The reaction Si-O + H2O → Si-OH + H-O of one molecule with one Si-O bond in amorphous SiO$_{2}$ with one OH group per six Si atoms (Si$_{36}$O$_{75}$H$_{6}$ model) (one bond selected for low E$_{TS}$, r = 1.63 Å, CN(attacked Si) = 4 O, CN(leaving O) = 2 Si, θ(Si–O–Si) = 138°) was studied in transition-state theory on r2SCAN+rVV10 (remark: not checked against measurements; the glass is a bond-switching model; no tunnelling or back reaction), where its log10 of the pre-exponential factor in s⁻¹ at 900 °C, including the zero-point contribution equals 11.7.

The reaction Si-O + HBr → Si-Br + H-O of one molecule with one Si-O bond in porous OSG (SiCOH) with CH3/Si = 2/3 (Si$_{27}$C$_{18}$O$_{45}$H$_{54}$ cell) (one 1.63 Å bond chosen for a low-energy final state, first coordination shell 3 O + 1 C around the attacked Si and 2 Si around the leaving O, whose bond angle is 151°) was studied in transition-state theory on r2SCAN+rVV10 (remark: not checked against measurements; the glass is a bond-switching model; rough, as the saddle's unstable mode wasn't resolved; no tunnelling or back reaction), where its log10 of the pre-exponential factor in s⁻¹ at 25 °C, including the zero-point contribution equals 10.5, its intrinsic rate constant at 400 °C with the molecule in place at the bond (log10 of the value in s⁻¹) equals 2.3, its common logarithm of the rate per bond in s⁻¹ at sorption equilibrium with 1 bar of gas at 400 °C equals -2.3, its log10 of the pre-exponential factor in s⁻¹ at 400 °C, including the zero-point contribution equals 11.2, its intrinsic rate constant at 900 °C with the molecule in place at the bond (log10 of the value in s⁻¹) equals 6.3 and its common logarithm of the rate per bond in s⁻¹ at sorption equilibrium with 1 bar of gas at 900 °C equals 0.8.

Within transition-state theory on r2SCAN+rVV10, the reaction B-O + HF → B-F + H-O of one molecule with one B-O bond in B- and P-doped silica glass with B:P:Si = 3:2:14 (simulated as Si$_{28}$B$_{6}$P$_{4}$O$_{75}$) (for one 1.37 Å B–O bond chosen for a low-energy transition state, attacked B bonded to 3 O, leaving O bonded to 1 B and 1 Si with a bond angle of 127°) (remark: not checked against measurements; the glass is a bond-switching model; no tunnelling or back reaction) is found to have a log10 of the pre-exponential factor in s⁻¹ at 900 °C, including the zero-point contribution of 12.1.

Within transition-state theory on r2SCAN+rVV10, the reaction Si-N + HF → Si-F + H-N of one molecule with one Si-N bond in SiN:H (Si-rich, amorphous, H content 13 at.%, model Si$_{52}$N$_{56}$H$_{16}$) (cleavage of one typical 1.71 Å bond between the attacked Si (bonded to 1 H, 3 N) and N (bonded to 3 Si, at 115° and 118° to the cleaved bond)) (remark: not checked against measurements; the glass is a bond-switching model; rough, as the saddle's unstable mode wasn't resolved; the attacked bond doesn't fully break; no tunnelling or back reaction) is found to have a log10 of the pre-exponential factor in s⁻¹ at 900 °C, including the zero-point contribution of 12.3.